Simulation summary

r2SCAN+rVV10 on rev-vdW-DF2 geometries run on bare Co(0001), ordered monolayer of the alkyne C10H18 (R-C≡CH → RCC* + ½ H2, R = octyl), 3.81 molecules per nm², 1 per cell (remark: not checked against measurements; uncertain by about 0.2 μB) finished: change in the ferromagnetic slab's spin moment on coating = -0.4 μB per molecule